Calculated properties

compound; symmetry; case; theory; remark; result
In₂BSbAs₂; Imm2, No. 44; uniaxial [100] strain of +1%, laterally clamped; mBEEF; -; electronic DOS in a window of about ±0.2 eV centered on the Fermi energy 0.091 states/eV per atom
half-Heusler MgCuSb; -; (001) in-plane biaxial strain of +3%; PET-OMat-S (machine-learned potential); -; lowest optical phonon frequency at Γ (imaginary shown as negative) 136.1 1/cm
CrPt2Cd; P4/mmm; +2.4% uniaxial strain along [110]; DFT-r2SCAN; -; average transverse strain -0.777 %
Au₈Ag₃; C2/m, No. 12; (001) in-plane biaxial strain of +1.5%; DFT-r2SCAN; -; "maximum distance from Ag to its first-shell neighbors 2.956 Å; strain along the (001) plane normal -2.256 %"
Sr₃SiH₂; Cmcm, No. 63; -; PET-OMat-S (machine-learned potential); -; "VRH shear modulus G 19.59 GPa; aggregate Young's modulus Y (VRH) 48.08 GPa; polycrystalline Poisson's ratio ν (Hill average) 0.227; polycrystalline P-wave velocity 4.180 km s⁻¹; polycrystalline transverse sound velocity 2.484 km s⁻¹; Debye temperature (elastic) 278.1 K"
Sn2Re2Se5Te3; P3m1; at 4 GPa; rev-vdW-DF2; -; volume per atom 23.1 Å^3/atom
Fe2Sn; P63/mmc; -; DFT-HSE06; -; calculated band gap 0.00 eV
MnGa2PO8; Cmmm; -; DFT-HSE06; -; largest local magnetic moment (spin contribution) 2.709 Bohr magnetons
Y₃C₂; R-3m, No. 166; -; DFT (LDA); -; electronic DOS in a window of about ±0.2 eV centered on the Fermi energy 0.382 states/eV per atom
AsOF; Cc, No. 9; under biaxial strain of +3% in the (100) plane, other dimensions fixed; HSE06+D3; -; "calculated E_g (direct) 5.641 eV; harmonic average of the effective mass of holes over crystal directions 1.649 m_e"
LaRuMnSi₂; I-4m2, No. 119; -; DFT (LDA); "doubtful; without LO-TO splitting"; top zone-centre optical mode 403 1/cm
Y₂CuGe₆; Amm2, No. 38; +2% uniaxial deformation along [010]; DFT-PBEsol; -; volume per atom 19.1 Å^3/atom
Fe₅PtCoNi₃; P4mm, No. 99; (001) in-plane biaxial strain of +1.6%; MACE-MPA-0 (machine-learned potential); -; volume per atom 12.2 Å^3/atom
Ti3PtO; Pm-3m; -; MS-B86bl; -; volume per atom 13.6 Å^3/atom
TiAu₄; Pnma, No. 62; (001) in-plane biaxial strain of +1.5%; DFT-r2SCAN; -; "electronic DOS in a window of about ±0.4 eV centered on the Fermi energy 0.432 states/eV per atom; average in-plane stress (tensile positive) 3.589 GPa"
Hf₂NiRh; P4/mmm, No. 123; -; DFT-PBEsol; without LO-TO splitting; top zone-centre optical mode 166 1/cm